First-principles data

Task: estimate the ωB97X-D3(BJ) result for gaseous GeH(OMe)3⁻ (doublet, anion of: trimethoxygermane) (remark: the ion is at best metastable).
Answer: zero-point energy 3.568 eV

Q: What does PBEsol on HSE06 geometries give for interstitial O in monoclinic HZO (space group Pc) (polar orthorhombic phase, Hf and Zr in alternate (001) planes, charge +1, spin 1/2, about C1 symmetry, nucleus: O with 2 Zr at 2.13 to 2.32 Å and 2 Hf at 2.15 to 2.23 Å, 2.57 Å from the atom with the most spin) (remark: this charge is never the stable one)?
A: The isotropic ¹⁷O hyperfine coupling a is -3.30 MHz, the axial ¹⁷O hyperfine coupling b (A∥ = a + 2b) is -3.37 MHz, the quadrupole coupling eQVzz/h of ¹⁷O is -1.09 MHz and the net spin on the atom (in its Voronoi cell) is 0.019 electrons.